compound  symmetry  system  theory  remark  result
InGa2Al2P5  C2221  -  DFT-PBEsol  doubtful: it relaxed to a cell whose proportions differ from the given one's by over 8%  directional harmonic mean hole mass ⟨1/mh*⟩⁻¹ 0.288 m₀; energy relative to the I-4m2 ordering -4.031 meV/atom
CaPb2SnTe3S  Pm  -  DFT-PBEsol  -  directional harmonic mean hole mass ⟨1/mh*⟩⁻¹ 0.116 m₀
SrPdCl6  R-3m  -  DFT-PBEsol  -  directional harmonic mean hole mass ⟨1/mh*⟩⁻¹ 1.616 m₀
PtHgF6  R-3  -  DFT-r2SCAN  doubtful  directional harmonic mean hole mass ⟨1/mh*⟩⁻¹ 3.061 m₀
LaAlS3  R-3c  -  PBEsol+D3  -  directional harmonic mean hole mass ⟨1/mh*⟩⁻¹ 0.449 m₀
Rb2K2ZnP2  R-3m  -  DFT-r2SCAN  doubtful  directional harmonic mean hole mass ⟨1/mh*⟩⁻¹ 2.295 m₀
MgCdSTe  R3m  -  DFT-r2SCAN  -  directional harmonic mean hole mass ⟨1/mh*⟩⁻¹ 0.359 m₀; G_VRH 15.91 GPa; aggregate Young's modulus Y (VRH) 42.88 GPa; second-order elastic constant C11 72.69 GPa; second-order elastic constant C12 34.64 GPa
Cd4Te3Se  P-43m  (001)-plane biaxial strain: +1.6%, cell clamped out of plane  DFT-r2SCAN  -  directional harmonic mean hole mass ⟨1/mh*⟩⁻¹ 0.212 m₀; ⟨σ∥⟩ (tension positive) 1.367 GPa